Simulation summary

[HSE06] NO on P's site in free-standing monolayer phosphorene: equilibrium charge state at midgap = 0.00 e, lone stable charge state = 0.00 e
[r2SCAN+rVV10//rev-vdW-DF2] H transfer from adsorbed CH3CH(CH3)NCH2 to the Ni/Si-terminated NiSi(010) surface (unit cell with b < a < c) to give CH3CH(CH3)NCH* and H* (remark: the same calculation in rev-vdW-DF2 missed its lab check): activation energy (Ea) relative to the adsorbed reactant state = 1.17 eV, transition-state energy referenced to the vapor-phase reactant = -1.75 eV
[rev-vdW-DF2] CoH(PF3)4* + H* → Co(PF3)4* + H2* on Co/Si-terminated CoSi(100) with 10.2 H/nm² precoverage, 1.56 nm² cell (remark: this method missed its lab check on clean surfaces' barriers; the clean surface's cell may differ in width): change in apparent activation energy relative to the clean surface, both measured from the gas phase = 0.55 eV
[r2SCAN on HSE06 geometries] periclase (magnesia), nearest-neighbor Ga_{Mg}–V_{O} pair, charge 0, spin 1/2, about C4v symmetry, nucleus: Mg with 5 O at 2.06 to 2.11 Å, 4.03 Å from the atom with the most spin (remark: the isotropic part lacks core polarization): isotropic part of the ²⁵Mg hyperfine tensor = -43.9 MHz, b(²⁵Mg) = (A∥ − a)/2 = -2.84 MHz
[r2SCAN ΔSCF] 4H-silicon carbide, nearest-neighbor As_{Si}–Cl_{C} pair, 4H polytype, charge 0, on the Si site with 4 C at 1.89 to 1.90 Å and the C site with 4 Si at 1.88 to 1.90 Å, atom: As with 3 C at 1.91 to 1.92 Å and 3 Si at 2.52 Å, part of the defect (remark: such values missed their lab check): As 3d initial-state CLS vs. As_Si (q = +1) = -1.63 eV
[r2SCAN] rock salt AlN with Mg on 25% of the cation sites and Ge on 25% of the cation sites, stress-free, one quasi-random Al24Mg12Ge12N48 cell (remark: not checked against measurements): lattice constant a = 4.136 angstrom
[HSE06] tungstic oxide (WO3) (#14), Pd_{i} (remark: a lower state may be missing; less sure for a partly filled d or f shell; the host's gap is unsure; this method missed its lab check): double donor level (+/2+) above Ev = 2.19 eV, double donor level (+/2+) below Ec = 0.97 eV
[r2SCAN+rVV10] Si0.5Ge0.5(100)-(2×1) slab with every dimer atom bonded to a single Cl, etch step (*Ge)(*Si)(*SiCl)GeCl + Cl(g) → (*Si)(*SiCl)GeCl2 + *Ge• (Cl• breaking the Ge-Ge back bond), at a site where one Ge atom starts bonded to Cl at 2.16, Si at 2.41, Si at 2.47, Ge at 2.44 Å, 1.22 nm² cell (remark: its electronic state is in doubt; one random arrangement of the alloy; other bonds change too; the saddle may be that of another motion; without the halogen atom's spin-orbit coupling): ZPE(TS) − ZPE(separated reactants) = 0.01 eV